DFT results

[r²SCAN] monoclinic Rb7Ti8O20 (rubidium titanium oxide) (No. 11) (remark: the magnetic order is undecided): maximum atomic magnetic moment μ_max = 0.22 Bohr magnetons, magnetization = 0.02 T, ferromagnetic stabilization energy relative to the lowest competing magnetic order = 0.0 meV per magnetic atom
[r²SCAN] monoclinic Mo3GaSi5 (molybdenum gallium silicide) (No. 3): ρ_calc = 6.76 g/cc, signed distance to the hull of all other phases (positive above) = 15 meV atom⁻¹, atomisation energy per atom = 5.20 eV atom⁻¹, DOS at the Fermi level = 0.28 per eV per atom
[r2SCAN+rVV10] tetragonal Ag2PbMgS4 (silver lead magnesium sulfide) (No. 82), neutral silver-site vacancy (VAg): change in net spin moment caused by a single vacancy = 0.00 Bohr magnetons
[r²SCAN] monoclinic scandium niobate (No. 12): ρ_calc = 4.08 g/cc, atomisation energy per atom = 6.98 eV atom⁻¹
[r²SCAN] hexagonal TiBeP (titanium beryllium phosphide) (No. 194), (11-28) face: surface energy per unit area = 0.9 J m⁻²
[HSE] Mg2Zn3O5 (Pna21): heat of formation = -2.0 eV atom⁻¹
[r²SCAN] tetragonal NiCu17P9 (nickel copper phosphide) (No. 119): ρ_calc = 6.53 g/cc, signed distance to the hull of all other phases (positive above) = 6 meV atom⁻¹, atomisation energy per atom = 3.89 eV atom⁻¹, DOS at the Fermi level = 0.40 per eV per atom
[r²SCAN] orthorhombic Hf3GaN (hafnium gallium nitride) (No. 63), (010) face: surface energy per unit area = 2.2 J m⁻²
[r²SCAN] LaInO3 (R3c): heat of formation = -2.8 eV atom⁻¹
[r²SCAN] rhombohedral CsLaO2 (cesium lanthanum oxide) (No. 166): magnetic moment per atom = 0.0 Bohr magnetons per atom
[r²SCAN] orthorhombic Mg22SnTe24 (magnesium tin telluride) (No. 38): heat of formation = -1.0 eV atom⁻¹
[HSE] monoclinic Ga3BN4 (No. 8): computed E_gap = 3.7 eV
[r2SCAN+rVV10] Sr3Zr2NbN6 (C2/m): bulk elastic modulus = 175 GPa
[r2SCAN+D4] orthorhombic antimony oxychloride (No. 62): magnetic moment per atom = 0.0 Bohr magnetons per atom
[r²SCAN] hexagonal TaY2GeC2 (No. 194): shear modulus = 95 GPa, Young's modulus E = 233 GPa
[r2SCAN+rVV10] Mg4Cd10SnTe16 (I-42m): heat of formation = -0.6 eV atom⁻¹